DFT results

At the GGA-PBE level, tetragonal HfSi4Ge5 (#119) shows an E_form of 0.2 eV per atom.
According to DFT-LDA, trigonal Zn3SSe2 (#156) (remark: doubtful: it includes the strain energy of another functional's geometry) has an E_form of -0.7 eV per atom.
At the SevenNet-l3i5+D3(BJ) (machine-learned potential) level, W2SSe3 (P-3m1) (P-3m1 order with 5% unlike pairs) shows an E_form of -0.7 eV per atom.
According to r²SCAN, monoclinic VNb2WO8 (#6) (remark: doubtful: it includes the strain energy of another functional's geometry) has an E_form of -2.6 eV per atom.
At the rVV10 level, hexagonal SnNbS4 (#187) shows an E_form of -0.7 eV per atom.
According to GGA-PBE, TiZr3O8 (Amm2) has an E_form of -3.3 eV per atom.
At the DFT-LDA level, cubic TaMg2FeO6 (#225) (remark: doubtful: it includes the strain energy of another functional's geometry) shows an E_form of -2.4 eV per atom.
At the GGA-PBEsol level, CoNi2TiAl4 (Pmmm) shows an E_form of -0.5 eV per atom.
According to PET-OMat-S (machine-learned potential), orthorhombic AlIn2Sb3 (#21) has an E_form of -0.1 eV per atom.
At the optB88-vdW level, orthorhombic magnesium germanium nitride (MgGeN2) (#46) (remark: doubtful: it includes the strain energy of another functional's geometry) shows an E_form of -0.3 eV per atom.
According to GGA-PBE, RuCo2NiSi8 (R3m) has an E_form of -0.4 eV per atom.
At the SevenNet-l3i5 (machine-learned potential) level, hexagonal ReWSe4 (#187) (remark: doubtful: it includes the strain energy of another functional's geometry) shows an E_form of -0.3 eV per atom.
According to DFT-LDA, monoclinic NiAg2PtSi4 (#6) (remark: doubtful: it includes the strain energy of another functional's geometry) has an E_form of -0.1 eV per atom.
At the SCAN level, monoclinic VAlAs2I2 (#8) (remark: doubtful: it includes the strain energy of another functional's geometry) shows an E_form of -0.3 eV per atom.
According to GGA-PBEsol, tetragonal CuYAs2 (#129) (remark: doubtful: it includes the strain energy of another functional's geometry) has an E_form of -0.9 eV per atom.
According to revTPSS, rhombohedral PbBeAs2 (#160) has an E_form of 0.1 eV per atom.
In the lab, HfC (Fm-3m) shows a formation enthalpy of -209.6 kJ/mol. According to r²SCAN, rock-salt HfC (Fm-3m) has an E_form of -1.2 eV per atom.
According to MACE-MPA-0 (machine-learned potential), ZnHgTe2 (P4/mmm) has an E_form of -0.1 eV per atom.
At the MACE-MPA-0 (machine-learned potential) level, orthorhombic VHfP2 (#44) shows an E_form of -0.9 eV per atom.
According to PBE+D3(BJ), triclinic ZnCd2MgSe4 (#1) has an E_form of -0.7 eV per atom.
According to DFT-LDA, monoclinic lanthanum borate (remark: doubtful: it includes the strain energy of another functional's geometry) has an E_form of -3.4 eV per atom.
According to DFT-LDA, rhombohedral NaICl2 (#166) has an E_form of -1.1 eV per atom.
According to RPBE, orthorhombic In3YN4 (#65) (remark: doubtful: it includes the strain energy of another functional's geometry) has an E_form of 0.0 eV per atom.
According to GGA-PBEsol, monoclinic ordered MgS0.5Te0.5 (#8) has an E_form of -1.1 eV per atom.
At the MACE-MPA-0 (machine-learned potential) level, Cd2SSe (P3m1) shows an E_form of -0.6 eV per atom.
According to optB88-vdW, rhombohedral ordered Hf0.2Zr0.8N (#166) has an E_form of -2.2 eV per atom.
At the r²SCAN level, monoclinic NbW2CN2 (#8) (Cm-type order, 56% pairs of dissimilar atoms) shows an E_form of -0.5 eV per atom.
According to GGA-PBEsol, SnSiO4 (C2) has an E_form of -2.1 eV per atom.
According to DFT-LDA, TaIrO4 (Pmmm) (remark: doubtful: it includes the strain energy of another functional's geometry) has an E_form of -2.1 eV per atom.
At the r²SCAN level, rhombohedral TiTa2HfSi4 (#160) shows an E_form of -0.3 eV per atom.
At the r²SCAN level, ScAl2BN4 (P3m1) shows an E_form of -1.2 eV per atom.
At the PET-MAD-S 1.6 (machine-learned potential) level, orthorhombic Hg3SSe2 (#44) shows an E_form of -0.2 eV per atom.